When a free-standing (-111) film of 6 cation layers cut from monoclinic (P21/c) ZrO2 (bare, doped with 1 Ge for Zr per 44 Å² cell, dopants in the outermost cation layer) is calculated with one-shot HSE06 on r2SCAN+rVV10 orbitals and geometries (remark: not checked against measurements), the Ge dissolution energy from rutile-phase GeO₂, with monoclinic ZrO₂ as by-product is 0.673 eV per Ge.